Task: estimate the r2SCAN result for tetragonal Sc$_{2}$ZnSb$_{4}$ (P-4m2) (under biaxial strain of +1.6% in the (001) plane).
Answer: mean atomic volume 24.6 Å³/atom

Q: What does r2SCAN give for tetragonal K$_{2}$TiBr$_{6}$ (I4/m) (remark: doubtful)?
A: The directional harmonic mean hole mass ⟨1/m$_{h}$*⟩⁻¹ is 1.590 mₑ.